First-principles data

compound & system & functional & mean length of the stretching bonds [Å] & Cartesian force constant between the bond's two atoms (along the bond) [eV/Å²] & hydrogen-bond length from H to O [Å] \\
\hline
alpha-cristobalite SiO2 (101) surface carrying 4.9 × 10¹⁴ single silanols/cm² & band of the O-H stretch of weakly hydrogen-bonded OH bonded to Si (the lower in wavenumber of 2 such; one mode per cell) at the reacting site before the step In-O-H* + HfCl4 → In-O-HfCl3* + HCl (earlier: InMe3 binds at O-H and loses Me as CH4, then H2O replaces the grafted group's Me with OH, releasing CH4 (twice)), simulation cell of 1.6 nm² & r2SCAN+rVV10 & 0.967 & 47.5 & 2.38 \\